Computed values

Sc₅SeS₅ [C2/m, #12], (100)-oriented surface, 5.5 Å film / DFT-r2SCAN / electron work function: 3.42 eV